DFT results

Calculations on ScMn2AlAs in I4mm (spins alternating (001) planes) with GGA-PBEsol yield a unit-cell parameter a of 3.771 Å, a c lattice constant of 10.75 Å, a crystal density of 5.577 g/cm^3 and an average nearest-neighbour interatomic distance of 2.493 Å.